formula; system; method; remark; result
bare a-HfO2; bis(ethylbenzene)molybdenum adsorbed, A = 1.19 nm² per cell; transition-state theory on ωB97M-V//r2SCAN+rVV10; "not checked against measurements; crowded by its periodic images; one patch of a glass that a learned potential made"; "Arrhenius activation energy of molecular desorption at 250 °C 1.61 eV; log10 k_des (k_des in s⁻¹) for desorption of the intact molecule at 150 °C -0.4; log10 k_des (k_des in s⁻¹) for desorption of the intact molecule at 250 °C 3.3; log10 k_des (k_des in s⁻¹) for desorption of the intact molecule at 350 °C 5.8; log10 k_des (k_des in s⁻¹) for desorption of the intact molecule at 450 °C 7.6"
bare TiN(100) slab; "reaction [C6H5S]* + Mo(CO)6 → [C6H5S]Mo(CO)5* + CO at a full inhibitor layer of benzenethiol (bound by PhSH → C6H5S* + ½ H2; 2.8 per nm²), less one molecule per cell,, A = 1.78 nm², P = 10 Pa"; transition-state theory on optB88-vdW//r2SCAN+rVV10; "not checked against measurements; its electronic state is in doubt; with estimated vibrations"; "log10 of the site-normalised net rate (s⁻¹) at 150 °C, parallel reactions not considered -4.8; log10 of the site-normalised net rate (s⁻¹) at 250 °C, parallel reactions not considered -4.3; log10 of the site-normalised net rate (s⁻¹) at 350 °C, parallel reactions not considered -3.9"
bare (0001) face of ruthenium; "reaction CoCp2 → C10H9Co* + H* (by C-H scission; CoCp2 = bis(cyclopentadienyl)cobalt) at a full inhibitor layer of acetylacetone (enol) (bound by Hacac → C5H7O2* + ½ H2; 2.5 per nm²), less one molecule per cell,, A = 1.57 nm², P = 10 Pa"; transition-state theory on r2SCAN+rVV10; "not checked against measurements; assumes that the H is carried off; with estimated vibrations"; "log10 of the site-normalised net rate (s⁻¹) at 150 °C, parallel reactions not considered 4.3; log10 of the site-normalised net rate (s⁻¹) at 250 °C, parallel reactions not considered 4.2; log10 of the site-normalised net rate (s⁻¹) at 350 °C, parallel reactions not considered 4.2"
bare (110) face of tungsten; "reaction C8H17S* + H2O → OctSH + OH* at a full inhibitor layer of 1-octanethiol (bound by OctSH → C8H17S* + ½ H2; 6.1 per nm²), A = 1.48 nm², P = 10 Pa"; transition-state theory on optB88-vdW//r2SCAN+rVV10; r2SCAN+rVV10 missed its lab check on layers' densities and losses; "E_a for desorption of the gaseous product (Arrhenius, 250 °C) 1.76 eV; log10 of the desorption rate constant of the gaseous product in s⁻¹ at 250 °C 3.7"
amorphous SiO2 with 4.1 OH/nm²; "reaction C8H11O2Si* + H2O → C8H12O3Si + H* at a full inhibitor layer of trimethoxy(phenyl)silane (bound by SiPh(OMe)3 + H* → SiC8H11O2* + CH4O; 2.1 per nm²), A = 1.45 nm² per cell"; r2SCAN+rVV10; "one patch of a glass that a learned potential made; the slab has a lower form"; length of the H-O bond created by the reaction, measured in the product 0.97 Å
bare (111) face of copper; "reaction [C7H8N]* + HfCl4 → Cl* + [C7H8N]HfCl3 at a full inhibitor layer of p-toluidine (bound by toluidine → C7H8N* + ½ H2; 4.0 per nm²), less one molecule per cell,, A = 1.48 nm² per cell"; r2SCAN+rVV10; "not checked against measurements; from a constrained structure, not a true saddle; the products lie above the transition state; the top may be a constrained point on the way into the layer"; E_TS − E(separated reactants) -0.08 eV